With r²SCAN ΔSCF, we obtain for the metal atom (of those within 4 Å) whose 1s level changes most at interstitial H (charge +1) in amorphous InGaZnO4 of low density (4.75 g/cm³) (remark: not checked against measurements; a learned potential made the glass; some sites include a lasting rearrangement of the glass) a 1-standard-deviation spread of the Ga 2p XPS chemical shift over the 10 sites at which that atom is gallium of 0.40 eV and a 1-standard-deviation spread of the In 3d XPS chemical shift over the 11 sites at which that atom is indium of 0.22 eV.